{"formula": "YZr4O9", "sg": "P1", "xc": "r2SCAN", "remark": "doubtful: the average over energy may be far from the value at the Fermi level itself, and can even change the other way", "N(E) within ~0.4 eV of EF [states/eV per atom]": 0.293}
{"formula": "Na2LiPSe4(100) surface", "sg": "I-4", "case": "7.1 Å film", "xc": "HSE06", "theoretical bandgap energy [eV]": 3.0}
{"formula": "PtSi", "case": "(110)-oriented slab, about 8 Å thick, with Al for the outermost Si", "xc": "r2SCAN", "N(E) within ~0.2 eV of EF [states/eV per atom]": 0.357}
{"formula": "orthorhombic CuGeO3", "xc": "rMS-RPBEl", "remark": "not the ground state", "maximum atom-resolved spin moment [Bohr magnetons]": 0.000}
{"formula": "Fe5Al3", "sg": "Im-3m", "case": "substitutional Ga impurity at the Al site, 1 in 12", "xc": "AM05", "N(E) within ~0.4 eV of EF [states/eV per atom]": 1.060, "spin polarisation near the Fermi level [%]": -27.70, "total spin moment per cell [Bohr magnetons]": 18.01, "maximum atom-resolved spin moment [Bohr magnetons]": 2.168}
{"formula": "BaAgBiS3(001) surface", "sg": "P2_1/m", "case": "8.8 Å film", "xc": "r2SCAN", "IP [eV]": 5.5}
{"formula": "TaMoN", "sg": "P4/nmm", "case": "substitutional La impurity at the Ta site, 1 in 8", "xc": "r²SCAN+SOC", "N(E) within ~0.4 eV of EF [states/eV per atom]": 0.261}
{"formula": "Bi5SbSe3Te6", "sg": "Cm", "xc": "r²SCAN+D3(BJ)", "me* [m_0]": 0.13}
{"formula": "CdZn3STe3", "sg": "Pm", "case": "neutral Cd vacancy (next to 1 S and 3 Te), 32-atom cell", "xc": "r2SCAN", "mean radial shift ⟨Δr⟩ of the defect's first neighbours (negative if inward) [angstrom]": -0.186, "largest displacement of a host atom [angstrom]": 0.278}
{"formula": "PdGeBi(100) surface", "sg": "C2/m", "case": "4.4 Å film", "xc": "r2SCAN", "work function [eV]": 4.1}
{"formula": "Ga4AlP2Sb3", "sg": "Cm", "case": "substitutional Se impurity at the P site (next to 1 Al and 3 Ga), 1 in 6", "xc": "MACE-MPA-0 (machine-learned potential)", "substitution energy E_sub [eV]": -0.4}
{"formula": "Mg3ZnAl3Ge2", "sg": "P31m", "case": "neutral Zn-on-Al antisite, 27-atom cell, from the pure elements", "xc": "PET-OMat-S (machine-learned potential)", "E_form [eV]": -0.1}